Computed values

## tetragonal MnSnTe4Tl2 (space group I-42m, No. 121)
r2SCAN + spin-orbit coupling results
magnetocrystalline anisotropy energy per unit volume: 0.096 MJ/m³
magnetic anisotropy energy (MAE): 0.15 meV per magnetic atom

## triclinic Ag3AuTe2 (space group P-1, No. 2), 197Au Mössbauer spectrum
r2SCAN+rVV10 results
Au Mössbauer ΔE_Q: -2.78 mm/s
electric field gradient V_zz at Au: -25.1 ×10²¹ V/m²
EFG asymmetry parameter η at the Au site: 0.51

## Pb2NbO2(SeO3)2Cl (space group P21), Pb on Nb's site, in the growth that favours it most
r2SCAN with HSE06 band edges results
remark: further charges may be stable
formation energy with the Fermi level at midgap: 2.41 eV

## trigonal CeCrO6Sb (space group P-31c, No. 163)
r2SCAN + spin-orbit coupling results
local orbital moment on Ce with [1 0 −0.05] as the spin quantisation axis: -0.017 μB
local orbital moment on Cr with [1 0 −0.05] as the spin quantisation axis: -0.030 μB
μ_orb of Ce (spins ∥ [120]): -0.026 μB
μ_orb of Cr (spins ∥ [120]): -0.030 μB

## orthorhombic AgSe3TlU (space group Cmcm, No. 63)
r2SCAN+rVV10 results
uranium 5f band centre (filled states only, valence band top at zero): -0.88 eV
selenium 4p band centre (filled states only, valence band top at zero): -2.81 eV

## rhombohedral NpPu3Rb4Te8 (space group R-3m, No. 166)
r2SCAN+rVV10 shifted to the HSE06 gap results
refractive index at 589 nm (E ⊥ c): 3.19
RI at 589 nm (along c): 2.38

## a-O0.6667Ti0.3333, nickel at the titanium position
DFT-HSE06 results
remark: this method failed its lab check; a learned potential made the glass
standard deviation of the (-1/-2) charge transition level above the VBM across sites: 0.26 eV

## YAuSi (space group Pmmm), 197Au Mössbauer spectrum
DFT-r2SCAN results
Au Mössbauer ΔE_Q: 3.84 mm/s
electric field gradient V_zz at Au: 36.2 ×10²¹ V/m²
EFG asymmetry parameter η at the Au site: 0.05

## tetragonal Ir5MgSc4 (space group P4/mmm, No. 123)
DFT-r2SCAN results
spectral width of the hyperbolic regime: 0.00 eV

## monoclinic Au(H5O2)(NO3)4·H2O (space group C2/c, No. 15)
r2SCAN+rVV10 results
electric field gradient V_zz at Au: 2.11 ×10²¹ V/m²
EFG asymmetry parameter η at the Au site: 0.89
magnitude of C_Q(Au): 28.0 MHz
maximum gold nuclear quadrupole resonance (NQR) frequency: 15.7 MHz

## tetragonal FeRh2Ti (space group P4/mmm, No. 123)
r2SCAN + spin-orbit coupling results
magnetocrystalline anisotropy energy per unit volume: 0.43 MJ/m³
magnetic anisotropy energy (MAE): 0.15 meV per magnetic atom

## orthorhombic La12Si5Sn (space group Immm, No. 71), 119Sn Mössbauer spectrum
DFT-r2SCAN results
Sn Mössbauer ΔE_Q: -0.87 mm/s
electric field gradient V_zz at Sn: 10.4 ×10²¹ V/m²
EFG asymmetry parameter η at the Sn site: 0.24

## hexagonal barium titanate (space group P63/mmc, No. 194), barium self-interstitial, in the growth environment that most promotes this defect
r2SCAN with HSE06 band edges results
remark: The perfect crystal gains by a distortion that a defect or a carrier set off in another calculation, so it is probably unstable at 0 K, and these numbers are for the undistorted form
formation energy E_f of the defect with charge +2 for a Fermi level at the top of the valence band: 0.58 eV
formation energy E_f of the defect with charge +1 for a Fermi level at the top of the valence band: 3.62 eV

## NdSbO4 (space group P21/c)
DFT-r2SCAN results
Fröhlich coupling constant α for holes: 6.41

## hexagonal Bi2IrSc6 (space group P-62m, No. 189)
DFT-r2SCAN results
electric field gradient V_zz at Ir: 20.7 ×10²¹ V/m²
EFG asymmetry parameter η at the Ir site: 0.00
magnitude of C_Q(Ir): 408 MHz
maximum iridium nuclear quadrupole resonance (NQR) frequency: 204 MHz
electric field gradient V_zz at Bi: -1.03 ×10²¹ V/m²

## trigonal Ba3O8Ti2V (space group P-3m1, No. 164)
r2SCAN + spin-orbit coupling results
local orbital moment on V with [0.01 0.03 1] as the spin quantisation axis: -0.024 μB